Calculated properties

formula	symmetry	case	functional	result	lab value
InSeH	P1	-	rVV10	density ρ 4.307 g/cm^3; average nearest-neighbour interatomic distance 2.048 angstrom; lattice constant a 4.095 angstrom; lattice parameter b 4.099 angstrom; c-axis length 10.32 angstrom; mean distance d_avg of the 4 nearest atoms from the In site 2.731 angstrom	-
MgCdZnSe3	Cm	-	r2SCAN	density ρ 4.702 g/cm^3; average nearest-neighbour interatomic distance 2.509 angstrom; lattice constant a 13.87 angstrom; lattice parameter b 4.168 angstrom; c-axis length 5.930 angstrom; interaxial angle β in the conventional cell 115.3 degrees	-
TiTa	Imma	-	r2SCAN	density ρ 10.84 g/cm^3; average nearest-neighbour interatomic distance 2.781 angstrom; lattice constant a 3.351 angstrom; lattice parameter b 4.658 angstrom; c-axis length 8.983 angstrom; mean distance d_avg of the 2 nearest atoms from the Ta site 2.765 angstrom	-
ordered Si0.5Ge0.5O2	Pnc2	-	r2SCAN	density ρ 5.441 g/cm^3; average nearest-neighbour interatomic distance 1.779 angstrom; lattice constant a 4.632 angstrom; lattice parameter b 4.193 angstrom; c-axis length 5.176 angstrom; mean nearest-neighbour (NN) distance of germanium for a coordination number of 6 1.877 angstrom	-
Ba2ZrGeO6	P4/mmm	-	HSE06	density ρ 6.638 g/cm^3; average nearest-neighbour interatomic distance 2.132 angstrom; lattice constant a 4.103 angstrom; c-axis length 7.942 angstrom; mean distance d_avg of the 6 nearest atoms from the Ge site 1.980 angstrom	-
Ba4Ca4GaSn3	P1	-	r2SCAN	density ρ 4.036 g/cm^3; average nearest-neighbour interatomic distance 3.293 angstrom; lattice constant a 7.868 angstrom; lattice parameter b 8.060 angstrom; c-axis length 8.779 angstrom; mean nearest-neighbour (NN) distance of gallium for a coordination number of 11 3.474 angstrom	-
Al2Ga2GeAs2Se	C2	-	HSE06	density ρ 4.379 g/cm^3; average nearest-neighbour interatomic distance 2.447 angstrom; lattice constant a 12.80 angstrom; lattice parameter b 5.712 angstrom; c-axis length 5.712 angstrom; interaxial angle β in the conventional cell 116.0 degrees	-
Sc2AuCu	Fm-3m	-	r2SCAN	density ρ 7.977 g/cm^3; average nearest-neighbour interatomic distance 2.872 angstrom; lattice constant a 6.633 angstrom; mean distance d_avg of the 8 nearest atoms from the Sc site 2.872 angstrom	-
HgSiTe	Pmn21	-	PBEsol	density ρ 7.787 g/cm^3; average nearest-neighbour interatomic distance 2.723 angstrom; lattice constant a 3.901 angstrom; lattice parameter b 6.852 angstrom; c-axis length 5.684 angstrom; mean distance d_avg of the 5 nearest atoms from the Te site 2.837 angstrom	-
NaBeAs	P4/nmm	-	r2SCAN	density ρ 3.439 g/cm^3; average nearest-neighbour interatomic distance 2.553 angstrom; lattice constant a 3.891 angstrom; c-axis length 6.822 angstrom; mean distance d_avg of the 4 nearest atoms from the Be site 2.356 angstrom	NaBeAs (Ni2In type, P63/mmc): density 3.16 g/cm³ (directly measured density)
Rb2MgSiO4	I-42m	-	HSE06	density ρ 3.712 g/cm^3; average nearest-neighbour interatomic distance 1.988 angstrom; lattice constant a 6.820 angstrom; c-axis length 5.527 angstrom; average distance from the O site to the atoms in its nearest-neighbour shell 1.662 angstrom	-
Ti3NbCN3	Pmm2	-	r2SCAN	density ρ 6.044 g/cm^3; average nearest-neighbour interatomic distance 2.127 angstrom; lattice constant a 3.040 angstrom; lattice parameter b 4.293 angstrom; c-axis length 6.116 angstrom; mean distance d_avg of the 6 nearest atoms from the Nb site 2.176 angstrom	-
Zr2TeSe6	C2/m	-	r2SCAN+rVV10	density ρ 5.346 g/cm^3; average nearest-neighbour interatomic distance 2.704 angstrom; lattice constant a 16.91 angstrom; lattice parameter b 3.836 angstrom; c-axis length 7.704 angstrom; interaxial angle β in the conventional cell 102.9 degrees	-
Rh5Zn	Cmmm	-	r2SCAN	density ρ 11.71 g/cm^3; average nearest-neighbour interatomic distance 2.665 angstrom; lattice constant a 3.797 angstrom; lattice parameter b 11.46 angstrom; c-axis length 3.778 angstrom; mean distance d_avg of the 12 nearest atoms from the Zn site 2.691 angstrom	-
In3GaNSb3	Pm	-	r2SCAN	density ρ 5.909 g/cm^3; average nearest-neighbour interatomic distance 2.437 angstrom; lattice constant a 7.302 angstrom; lattice parameter b 4.259 angstrom; c-axis length 7.579 angstrom; interaxial angle β in the conventional cell 108.9 degrees	-
In2Ga3BSb6	Pmm2	-	r2SCAN	density ρ 5.654 g/cm^3; average nearest-neighbour interatomic distance 2.633 angstrom; lattice constant a 4.308 angstrom; lattice parameter b 4.308 angstrom; c-axis length 18.68 angstrom; mean distance d_avg of the 4 nearest atoms from the Sb site 2.662 angstrom	-
AgInSb	Ima2	-	PBEsol	density ρ 8.390 g/cm^3; average nearest-neighbour interatomic distance 2.931 angstrom; lattice constant a 5.705 angstrom; lattice parameter b 6.937 angstrom; c-axis length 6.891 angstrom; mean distance d_avg of the 15 nearest atoms from the Sb site 3.388 angstrom	-
Eu2Cu2In	Immm	-	PBEsol	density ρ 8.180 g/cm^3; average nearest-neighbour interatomic distance 2.760 angstrom; lattice constant a 4.414 angstrom; lattice parameter b 5.748 angstrom; c-axis length 8.734 angstrom; mean distance d_avg of the 15 nearest atoms from the Eu site 3.364 angstrom	-
LiCdAs	P63mc	-	r2SCAN	density ρ 5.214 g/cm^3; average nearest-neighbour interatomic distance 2.666 angstrom; lattice constant a 4.383 angstrom; c-axis length 7.439 angstrom; mean distance d_avg of the 7 nearest atoms from the Cd site 2.884 angstrom	-
LiAgO2	Pmna	-	PBEsol	density ρ 5.331 g/cm^3; average nearest-neighbour interatomic distance 1.993 angstrom; lattice constant a 5.339 angstrom; lattice parameter b 4.702 angstrom; c-axis length 3.643 angstrom; mean distance d_avg of the 4 nearest atoms from the Li site 2.010 angstrom	-
Ca2GeI6	R-3m	-	r2SCAN+D3(BJ)	density ρ 4.332 g/cm^3; average nearest-neighbour interatomic distance 3.088 angstrom; lattice constant a 4.389 angstrom; c-axis length 63.02 angstrom; mean distance d_avg of the 6 nearest atoms from the Ca site 3.113 angstrom	-
ordered Cd0.75Zn0.25Se	P-43m	-	r2SCAN	density ρ 5.474 g/cm^3; average nearest-neighbour interatomic distance 2.542 angstrom; lattice constant a 6.018 angstrom; mean distance d_avg of the 4 nearest atoms from the Cd site 2.652 angstrom	-
CaMg2CdO4	Cmmm	-	HSE06	density ρ 4.730 g/cm^3; average nearest-neighbour interatomic distance 2.262 angstrom; lattice constant a 6.382 angstrom; lattice parameter b 9.065 angstrom; c-axis length 3.218 angstrom; mean nearest-neighbour (NN) distance of magnesium for a coordination number of 6 2.266 angstrom	-
LiAuTe	F-43m	-	PBEsol	density ρ 8.383 g/cm^3; average nearest-neighbour interatomic distance 2.773 angstrom; lattice constant a 6.404 angstrom; mean distance d_avg of the 4 nearest atoms from the Li site 2.773 angstrom	-
Mg3Hf2ZrIr3Al3	Imm2	-	HSE06	density ρ 10.01 g/cm^3; average nearest-neighbour interatomic distance 2.758 angstrom; lattice constant a 4.518 angstrom; lattice parameter b 13.55 angstrom; c-axis length 6.390 angstrom; mean nearest-neighbour (NN) distance of zirconium for a coordination number of 8 2.769 angstrom	-
MgAg2PbS4	P-42m	-	r2SCAN	density ρ 4.849 g/cm^3; average nearest-neighbour interatomic distance 2.492 angstrom; lattice constant a 5.750 angstrom; c-axis length 5.959 angstrom; mean distance d_avg of the 4 nearest atoms from the Pb site 2.549 angstrom	-
MgZn3O4	P-43m	-	r2SCAN	density ρ 5.005 g/cm^3; average nearest-neighbour interatomic distance 1.966 angstrom; lattice constant a 4.553 angstrom; mean distance d_avg of the 4 nearest atoms from the Zn site 1.975 angstrom	-
TaAuZn4	P6/mmm	-	r2SCAN	density ρ 11.67 g/cm^3; average nearest-neighbour interatomic distance 2.576 angstrom; lattice constant a 4.226 angstrom; c-axis length 5.880 angstrom; mean distance d_avg of the 14 nearest atoms from the Ta site 2.835 angstrom	-
ordered Mg0.5Zn0.5RhGa	P-3m1	-	r2SCAN	density ρ 8.382 g/cm^3; average nearest-neighbour interatomic distance 2.583 angstrom; lattice constant a 4.317 angstrom; c-axis length 5.338 angstrom; mean distance d_avg of the 14 nearest atoms from the Rh site 2.842 angstrom	-
Ba2AlTaO6	Fm-3m	+1% uniaxial strain along [001]	r2SCAN	density ρ 7.550 g/cm^3; average nearest-neighbour interatomic distance 2.146 angstrom; minimum distance from Ta to its nearest neighbors 2.012 angstrom; distance from tantalum to the furthest atom in its first coordination sphere 2.020 angstrom; avg. transverse strain εT -0.318 %	-
MgPbSn4S6	P2/m	-	PBEsol	density ρ 5.368 g/cm^3; average nearest-neighbour interatomic distance 2.763 angstrom; lattice constant a 7.053 angstrom; lattice parameter b 4.025 angstrom; c-axis length 9.792 angstrom; interaxial angle β in the conventional cell 90.52 degrees	-
Pb3Si2	R-3m	-	r2SCAN	density ρ 6.997 g/cm^3; average nearest-neighbour interatomic distance 2.623 angstrom; lattice constant a 4.471 angstrom; c-axis length 55.76 angstrom; mean distance d_avg of the 4 nearest atoms from the Pb site 2.820 angstrom	-